Calculated properties

* tetragonal GeTiO4 [P-421m]: DFT (PBE) volume per atom 10.2 A^3/atom
* monoclinic MgCd3Zn2O6 [Cm]: SevenNet-l3i5 (machine-learned potential) VRH shear modulus G 26.90 GPa, Young's modulus (Voigt–Reuss–Hill average) 74.35 GPa
* RbBiF4 [R-3m]: r2SCAN meta-GGA (remark: doubtful) m_e* 1.30 m0
* FeRhO4, 2D sheet, fixed FeCoO4 cell: DFT-LDA work function φ 7.70 eV